First-principles data

gaseous ZnMe2(SMe2) (name: (dimethyl sulfide)dimethylzinc) was studied in ωB97M-V//ωB97X-D3(BJ), where its S(3p) character of the hole left by vertical ionisation equals 50 %, its C(2p) character of the hole left by vertical ionisation equals 32 %, its H(1s) character of the hole left by vertical ionisation equals 7 % and its root-mean-square (RMS) radius of the orbital from which the electron is removed in vertical ionization equals 2.2 Å.
Within ωB97M-V//ωB97X-D3(BJ), gaseous MoO2S (name: dioxosulfidomolybdenum) is found to have a S(3p) character of the hole left by vertical ionisation of 83 %, an O(2p) character of the hole left by vertical ionisation of 13 % and a root-mean-square (RMS) radius of the orbital from which the electron is removed in vertical ionization of 1.6 Å.